First-principles data

## MgGeN2 [P-6m2]
MACE-MPA-0 (machine-learned potential) results
softest optical mode frequency at q = 0 (negative if unstable): 124.2 cm⁻¹

## 1T-TiSe2, under biaxial strain of -1.5% in the (0001) plane
PBE+D3(BJ) results
softest optical mode frequency at q = 0 (negative if unstable): 140.6 cm⁻¹

## Mg3ZnO4 [Pm-3m], under +1.5% shear between [001] and [110]
r²SCAN results
softest optical mode frequency at q = 0 (negative if unstable): 190.2 cm⁻¹
average high-frequency dielectric constant: 3.435
long-wavelength refractive index n∞ averaged over polarisation directions: 1.853

## Rh2CuAl2 [P3m1]
MACE-MPA-0 (machine-learned potential) results
softest optical mode frequency at q = 0 (negative if unstable): 126.3 cm⁻¹

## BiVC2 [R3m]
LDA results
softest optical mode frequency at q = 0 (negative if unstable): 84.66 cm⁻¹

## Li2SbVO6 [R-3], lattice parameters set to Li2SbNbO6 values
vdW-DF-C09 results
softest optical mode frequency at q = 0 (negative if unstable): 66.82 cm⁻¹

## Ga4AlN2Sb3 [R3m]
PET-OMat-S (machine-learned potential) results
softest optical mode frequency at q = 0 (negative if unstable): 29.34 cm⁻¹

## graphite (C) [P63/mmc], +3% biaxial strain in the (0001) plane
GFN1-xTB (tight binding) results
remark: doubtful: differences from other cells or methods may come from unequal k-meshes, smearings or other settings
softest optical mode frequency at q = 0 (negative if unstable): -27.42 cm⁻¹